First-principles data

| Crystal | System | Method | Remark | Result |
|---|---|---|---|---|
| *Rh(CH<sub>2</sub>CHCHCH<sub>2</sub>) + *O → *Rh(CH<sub>2</sub>CHCCH<sub>2</sub>) + *OH on Rh(211) | - | optB88-vdW//rev-vdW-DF2 | this method puts whole depositions too far uphill | reaction energy for separately adsorbed reactants and products 0.08 eV |
| bare ruthenium(0001) | reaction Ru(EtCp)2 → C14H17Ru* + H* (by C-H scission; Ru(EtCp)2 = bis(ethylcyclopentadienyl)ruthenium) at a full inhibitor layer of diethyl sulfide (bound by Et2S → C2H5S* + C2H5*; 2.5 per nm²), 1.57 nm² cell | optB88-vdW//r2SCAN+rVV10 | not checked against measurements; the inhibitors move aside, over an unknown barrier | reaction energy from the separated reactants to the adsorbed products 0.19 eV |
| reaction Ir(C2H4)2(Cp)* → Ir(cyclo[CCHCHCHCH])(C2H4)2* + H* on Al/Ir-terminated IrAl(110) | - | r2SCAN+rVV10//rev-vdW-DF2 | this method puts whole depositions too far uphill | reaction energy for separately adsorbed reactants and products -2.34 eV |
| AlN(0001), with NH2 on three in four of the top Al atoms and NH3 on the rest | reaction N-H* + Ru(EtCp)(NC4H4) → N-Ru(NC4H4)* + EtCpH (Ru(EtCp)(NC4H4) = (ethylcyclopentadienyl)(pyrrolyl)ruthenium), 1.00 nm² cell | optB88-vdW//r2SCAN+rVV10 | not checked against measurements; a structure isn't fully relaxed; the polar slab has an unscreened field | E(separated products) − E(separated reactants) 2.16 eV; energy required to desorb the gaseous product 2.64 eV |
| Si(001)-(2×1)-H surface | reaction H* + H* → H2(g) (recombinative desorption) with one atom from each of two neighbouring top atoms that aren't dimerised (SiH-H and SiH-H), 2.36 nm² cell | ωB97M-V//r2SCAN+rVV10 with a CCSD(T) cluster correction | not checked against measurements | reaction energy ΔE<sub>r</sub> to the isolated products 0.27 eV; reaction energy, final state = products on the surface before desorption 0.22 eV; energy of desorption of the gaseous product 0.05 eV |
| amorphous TiO<sub>2</sub> with 4.1×10¹⁴ OH/cm² | reaction O-H* + Hf(NMe2)4 → O-Hf(NMe2)3* + HNMe2 (Hf(NMe2)4 = tetrakis(dimethylamido)hafnium) at a full inhibitor layer of pyridine (bound by pyridine + H* → C5H6N*; 1.4 per nm²), 1.46 nm² cell | optB88-vdW//r2SCAN+rVV10 | not checked against measurements; includes a rearrangement of the surface; one patch of a glass that a learned potential made; the reference layer relaxed to a lower form | reaction energy from the separated reactants to the adsorbed products -2.45 eV; E(separated products) − E(separated reactants) -1.61 eV |
| bare copper(111) | reaction [C2H3O2]* + HfI4 → I* + [C2H3O2]HfI3* at a full inhibitor layer of acetic acid (bound by AcOH → C2H3O2* + ½ H2; 6.7 per nm²), 1.48 nm² cell | rev-vdW-DF2//r2SCAN+rVV10 | not checked against measurements; a product has no bond to the surface, and might desorb | reaction energy from the separated reactants to the adsorbed products -1.56 eV |
| surface step NbF<sub>5</sub>* + Si* ⟶ NbF<sub>4</sub>* + SiF* on NbSi<sub>2</sub>(10-12) terminated by Si | - | optB88-vdW//rev-vdW-DF2 | this method puts whole depositions too far uphill | reaction energy for separately adsorbed reactants and products -0.90 eV |
| Ta(CH<sub>3</sub>)<sub>2</sub>(NH<sub>2</sub>)Cl<sub>2</sub>(ads) → Ta(CH<sub>3</sub>)(NH<sub>2</sub>)Cl<sub>2</sub>(ads) + CH<sub>3</sub>(ads) on ε-TaN(10-11) (N termination) | - | rev-vdW-DF2 | this method puts whole depositions too far uphill | reaction energy for separately adsorbed reactants and products -1.02 eV |
| the reaction Ti(CH3)Cp2* → TiCp2* + CH3* on Si-terminated C54-TiSi2(111) | - | r2SCAN+rVV10//rev-vdW-DF2 | this method puts whole depositions too far uphill | reaction energy for separately adsorbed reactants and products -0.33 eV |
| bare molybdenum(110) | reaction HfCl4 → HfCl3* + Cl* at a full inhibitor layer of acetic acid (bound by AcOH → C2H3O* + O* + ½ H2; 3.9 per nm²), 1.54 nm² cell | optB88-vdW//r2SCAN+rVV10 | not checked against measurements | reaction energy from the separated reactants to the adsorbed products -2.20 eV |
| 4H-SiC(000-1), otherwise H-terminated | reaction SiCl2(g) → SiCl2* (addition to dangling bonds; one Si atom bonds to the bare site) at a bare C atom, a neighbouring C bears H, 0.98 nm² cell | ωB97M-V//r2SCAN+rVV10 | not checked against measurements | E<sub>rxn</sub> (product vs. separated reactants) -2.47 eV |